First-principles data

formula; method; distance to the closest W atom at the energetically most favorable site [Å]; height h at the preferred adsorption site, above the top atom of the clean surface [Å]; net Bader charge at the lowest-energy adsorption site [e]; adatom local spin magnetic moment, magnitude, by Hirshfeld analysis at the energetically most favourable site [Bohr magnetons]
Mn adatom on W(110); r2SCAN+rVV10; 2.60; 2.04; 0.30; 4.28